GaP (F-43m) with C on 3.12% of the P sites (7.7×10²⁰ cm⁻³), periodic array of neutral dopants, at the undoped r2SCAN lattice, no spin-orbit coupling / LAK on r2SCAN geometries (remark: the same calculation in HSE06 missed its lab check) / rigid-band optical mass of the undoped host at the same hole density 0.486 m_0 / unscreened free-carrier plasma energy from rigid emptying of the undoped host's valence bands to the same hole concentration 1.48 eV
bulk BP (F-43m) in which S substitutes for 6.25% of the P (N_S = 2.7×10²¹ cm⁻³), non-SOC calculation, ordered array of neutral impurities, host at its undoped r2SCAN lattice constants / r²SCAN (remark: the same calculation in HSE06 missed its lab check) / m*_e,opt of the undoped host in the RBA at matched carrier density 0.443 m_0 / rigid-band unscreened plasma energy of the pristine host at equal electron density 2.89 eV